DFT results

According to DFT-r2SCAN, interstitial H at the coincidence interface of Al-terminated θ-CuAl2(001) with TiN(001) (most stable interstitial site, one solute atom per 0.72 nm², matched at 1:4 surface cells, rotated by 0°, TiN strained by 0.3% and 0.3%) (remark: not checked against measurements; an idealized interface, with no sites tried inside the TiN) has a segregation energy referenced to an interstitial site in bulk CuAl2 (negative values favor segregation) of -0.47 eV.